DFT results

| Crystal | Space group | System | Theory | Result |
|---|---|---|---|---|
| Ge3Si2Sn | I-4m2, no. 119 | (001) in-plane biaxial strain of +1.5% | PET-OMat-S (machine-learned potential) | lowest zone-centre optic mode frequency (negative when imaginary) 61.71 cm^-1 |
| Sc2ReO5 | P4/n | - | PBEsol | lowest zone-centre optic mode frequency (negative when imaginary) -62.44 cm^-1 |
| zirconium orthogermanate | P-4m2, no. 115 | - | MACE-MPA-0 (machine-learned potential) | lowest zone-centre optic mode frequency (negative when imaginary) -69.01 cm^-1 |
| RuTe2 | Pa-3 | +3% biaxial strain in the (001) plane, other dimensions held | PBE | lowest zone-centre optic mode frequency (negative when imaginary) 92.27 cm^-1 |
| As2GaIn3N2 | P-4m2, no. 115 | - | PET-OMAD-S (machine-learned potential) | lowest zone-centre optic mode frequency (negative when imaginary) 27.54 cm^-1 |
| platinum(IV) sulfide | - | freestanding sheet | r2SCAN | lowest zone-centre optic mode frequency (negative when imaginary) 299.4 cm^-1 |
| Sb4P3Cl3 | Cm | - | MACE-MPA-0 (machine-learned potential) | lowest zone-centre optic mode frequency (negative when imaginary) 32.60 cm^-1 |
| hafnium germanate | P-421m, no. 113 | (001) in-plane biaxial strain of +1.2% | PBEsol | lowest zone-centre optic mode frequency (negative when imaginary) 99.57 cm^-1; average ε∞ 4.731; n∞ (orientational average) 2.175; ne − no 0.117 |
| GeO6Ti2 | C2, no. 5 | - | MACE-MPA-0+D3(BJ) (machine-learned potential) | lowest zone-centre optic mode frequency (negative when imaginary) 91.78 cm^-1 |
| thortveitite-type lutetium disilicate | - | - | PET-OMAD-S (machine-learned potential) | lowest zone-centre optic mode frequency (negative when imaginary) 95.76 cm^-1 |
| Ag3CsS2 | C2/m, no. 12 | - | PBEsol | lowest zone-centre optic mode frequency (negative when imaginary) 37.16 cm^-1 |
| Cu3Au-type Ir3Pa | - | (001) in-plane biaxial strain of +1.2% | r2SCAN | lowest zone-centre optic mode frequency (negative when imaginary) 120.9 cm^-1 |
| Cs2Pt3S2Se2 | Fmm2, no. 42 | uniaxial ε_[100] = +3%, ε⊥ = 0 | SevenNet-l3i5 (machine-learned potential) | lowest zone-centre optic mode frequency (negative when imaginary) 28.96 cm^-1 |
| half-Heusler titanium cobalt antimonide | - | - | PBEsol | lowest zone-centre optic mode frequency (negative when imaginary) 238.3 cm^-1; average ε∞ 19.84; n∞ (orientational average) 4.454; ne − no 0.000 |
| ReRu2Si | Fm-3m, no. 225 | - | PBE | lowest zone-centre optic mode frequency (negative when imaginary) 58.74 cm^-1 |
| Ge2SSe3 | C2, no. 5 | +1.6% uniaxial deformation along [001] | PET-MAD-S 1.6 (machine-learned potential) | lowest zone-centre optic mode frequency (negative when imaginary) 60.90 cm^-1 |
| Al2LuO6Sc | P-6m2, no. 187 | - | PBEsol | lowest zone-centre optic mode frequency (negative when imaginary) -221.8 cm^-1; average ε∞ 4.255; n∞ (orientational average) 2.063; ne − no -0.060 |
| HgS2Zn | P3m1, no. 156 | (10-10) in-plane biaxial strain of +1% | PET-OMAD-S+D3(BJ) (machine-learned potential) | lowest zone-centre optic mode frequency (negative when imaginary) 36.82 cm^-1 |
| Ge3Si | P3m1, no. 156 | - | PBEsol | lowest zone-centre optic mode frequency (negative when imaginary) 57.59 cm^-1 |
| SrCd2As2 | P-3m1 | - | PBE | lowest zone-centre optic mode frequency (negative when imaginary) 58.60 cm^-1 |
| titanium orthosilicate | P2, no. 3 | - | rigid-ion Morse (force field) | lowest zone-centre optic mode frequency (negative when imaginary) 32.12 cm^-1 |
| Cu2GaInO4 | P-3m1, no. 164 | (10-10) in-plane biaxial strain of +1.6% | PBE | lowest zone-centre optic mode frequency (negative when imaginary) 47.79 cm^-1 |
| carbon | - | freestanding sheet, isotropic in-plane strain of +2.4% | PBE | lowest zone-centre optic mode frequency (negative when imaginary) 873.5 cm^-1 |
| ilmenite-type MgSnO3 | R-3 | - | PBEsol | lowest zone-centre optic mode frequency (negative when imaginary) 153.6 cm^-1; average ε∞ 3.869; n∞ (orientational average) 1.967 |